At the r²SCAN level, an O atom (bonded to 2 In and 1 Ga; 3.85 Å from the defect) at an O vacancy (charge +2; the missing O was bonded to 2 Ga and 1 Zn; nearest metals Zn at 2.0 Å, Ga at 2.4 Å, Ga at 3.0 Å, Zn at 3.5 Å and In at 3.6 Å) in a-InGaZnO (In:Ga:Zn = 1:4:1) (remark: such values missed their lab check; a learned potential made the glass) shows a nuclear quadrupole coupling constant C_Q of ¹⁷O of 5.62 MHz and a quadrupolar asymmetry of 0.64. According to DD-PBE0 on HSE06 geometries, Al on Ge's site next to Al on Ge's site in alpha-quartz GeO2 (P3121) (charge -1, spin 1/2, about C1 symmetry, nucleus: Ge with 4 O at 1.70 to 1.75 Å, 4.35 Å from the atom with the most spin) has a ⁷³Ge NQCC (eQV_zz/h) of 29.0 MHz and a local spin population from Voronoi analysis of 0.000 electrons. According to r²SCAN on HSE06 geometries, a Tc dopant on a Zr site (Tc(Zr)) in monoclinic zirconium oxide (P21/c) (charge +1, spin 1, about C1 symmetry) has a net spin magnetization summed over all O sites of 0.41 electrons, a net spin magnetization summed over all Tc sites of 1.56 electrons and a net spin magnetization summed over all Zr sites of 0.04 electrons. At the r²SCAN+rVV10//rev-vdW-DF2 level, Ir(MeCp)(cod) adsorbed on Ir(111) precovered with 3.7 NH per nm² (1.61 nm² cell, cod: 1,5-cyclooctadiene) (remark: the same calculation in rev-vdW-DF2 missed its lab check on clean surfaces; the layer has a lower arrangement that the search missed; the search may have missed a lower arrangement of the layer) shows an adsorption energy E_ads (negative = bound) of -1.32 eV. At the r²SCAN+rVV10 level, the etch step (*Ge)2(*GeH)Ge(OH) + HBr(g) → (*Ge)2(*GeH)GeBr + H2O(g) (HBr replacing OH) on Ge(100)-(2×1), with one OH and one H on each dimer, and every OH on the same side of the row (at the Ge that starts bonded to O at 1.80, Ge at 2.44, Ge at 2.45 and Ge at 2.52 Å, whose 1.80 Å bond breaks, 1.28 nm² cell) (remark: the saddle covers only a later part of the step) shows a change in the slab's outward dipole per simulation cell on going from the unreacted surface to the saddle point of -0.04 e Å, a Hirshfeld charge of the reacting Ge in the TS of 0.16 e, a Hirshfeld charge of the reacting O in the TS of -0.22 e, a Hirshfeld charge of the reacting Br in the TS of -0.18 e and a Hirshfeld charge of the reacting H in the TS of 0.14 e. According to RPBE, F diffusion along the coincidence interface of Mo(110) with Si-terminated 3C-SiC(111) (matched at 6:5 surface cells, rotated by 19.5°, SiC strained by 2.3% and 0.2%) (remark: the same calculation in r2SCAN missed its lab check; an idealized interface) has an E(substitutional F) − E(most stable F state there) of 0.13 eV and an interstitial fluorine energy relative to the most stable fluorine state there of 0.00 eV. According to PBEsol + non-self-consistent spin-orbit coupling on rescaled r²SCAN geometries, a freestanding 1.84-nm-thick (001)-oriented thin film of palladium monosilicide (Pnma) (24 atomic layers, both faces Si-terminated and cut 0.73 Å above the next Pd layer, 300 K, current along [100]) (remark: not checked against measurements) has a ballistic conductance divided by width (Gb/W) of 10.2 G₀/nm, an area-specific ballistic conductance G_bal/A of 0.432 ×10¹⁵ S/m², a ballistic G/A as a fraction of the bulk value of 0.719 and a conductivity normalised by its bulk value at the same constant τ of 0.572. According to r²SCAN, F on O's site next to Sc on Hf's site in monoclinic HfO2 (P21/c) (in its lowest form at each charge) (remark: not checked against measurements) has a lowest eigenvalue of the elastic dipole tensor in charge state 0 (positive for lattice expansion) of -2.4 eV, a middle principal value of the elastic dipole tensor Pij at q = 0 (positive = expands the crystal) of 0.3 eV and a P1 in the 0 charge state (elastic dipole principal values ordered P1 ≥ P2 ≥ P3, positive for dilatation of the crystal) of 2.1 eV. According to r²SCAN, a B dopant on an Al site neighboring a N interstitial (B(Al)–N(i)) in aluminum nitride (charge +3, Cs symmetry, atom: the defect's B, with 3 N as neighbours) (remark: the structure may be metastable in r2SCAN) has an Einstein frequency along the stiffest axis (all other atoms fixed) of 1002 cm⁻¹, an Einstein wavenumber along the intermediate principal axis (all other atoms fixed) of 974 cm⁻¹ and a lowest vibrational wavenumber from the single-atom partial Hessian (all other atoms frozen) of 633 cm⁻¹. According to optB86b-vdW on r²SCAN geometries, interstitial Co (Co(i)) in trinickel silicide (Pm-3m) (remark: not checked against measurements) has a dissolution energy of Co, referenced to bulk Co of 3.63 eV. At the r²SCAN level, an In atom (with a share of the trapped electrons; neighbours O at 2.12, 2.15, 2.28 and 2.56 Å; nearest metal In at 2.97 Å; 4.5 Å from the defect) at interstitial H (charge -1; as a hydroxyl; nearest metals Zn at 2.5 Å, Zn at 2.6 Å, In at 2.7 Å, In at 2.8 Å and In at 2.9 Å) in amorphous In-Zn mixed oxide with a molar In-to-Zn ratio of 2:1 (remark: a learned potential made the glass; metals trap two of the electrons, and in HSE06 such forms are almost never as stable as charge +1; includes a lasting rearrangement of the glass) shows a gain ΔNs in sphere-integrated s-state occupation, referenced to the same atom in the defect-free system of 0.08. According to rev-vdW-DF2 on r²SCAN+rVV10 geometries, one Br atom on free-standing monolayer h-BN with a single B vacancy whose 3 rim atoms are replaced by O (remark: r2SCAN+rVV10 missed the one such barrier measured; bonds of the sheet break open; partly strain, at r2SCAN+rVV10's lattice constant) has a transition-state energy for permeation relative to the free atom of 4.18 eV, a transition-state energy for passing through the sheet, relative to ½ Br2 of 5.42 eV and a saddle-point energy for passage through the sheet, relative to the pristine-sheet adatom of 4.77 eV. At the HISS level, a Ni dopant on an Y site (Ni(Y)) in cubic yttrium(III) oxide (on the Y site with 6 O neighbours at a mean 2.28 Å, net spin 2 μB at charge -1 and 1 μB at charge -2, in a metastable form at charge -2) (remark: a lower electronic state was found; the host also self-traps holes; such values missed their lab check) shows a classical (Franck-Condon) emission energy for radiative hole capture at charge -2 of 3.47 eV. At the HSE06 ΔSCF on r²SCAN+rVV10 geometries level, an F atom (bonded to 3 La of the surface) of reacted XeF2 (split into Xe (with no bond to the surface) and 2 × F (on La)) on hydroxylated hexagonal La2O3(0001), with 10.0 OH per nm² (coverage 0.83 per nm²) (remark: its lab check passed, but had no case like this; one of several forms of this termination; the surface is metastable, as it has a lower form; other products may be lower; a little less sure, as it converged slowly) shows a F 1s core ionization energy (relative to the vacuum level of the surface with no adsorbate, calibrated using one experimental peak) of 687.34 eV. According to HSE06, a Si vacancy near the interface in a HfO2/SiO2/Si(001) stack (4.4 Å into the Si from interface 1, the upper (001) face of Si against SiO2, at a site bonded to 4 Si) (remark: one site in one model; the defect moves or rebonds away from this site) has a net spin magnetic moment in charge state +2 of 0.00 μB and a shortest Si–Si internuclear distance across the vacancy with defect charge q = +2 of 2.31 Å. According to harmonic transition-state theory on RPBE//rev-vdW-DF2, Ni(CH2CHCH2)2* → Ni(CH2CHCH2)(CH2CHCH)* + H* on Al/Ni-terminated NiAl(110) with 6.4 preadsorbed CH3 per nm² (0.94 nm² cell) (remark: the barrier may be far too high, as the path may not begin at the reactant's lowest pose; may be too fast, as any rise to the separated fragments isn't counted) has a log10 of the reactive sticking coefficient at 300 °C, neglecting site blocking by the layer of -28.4.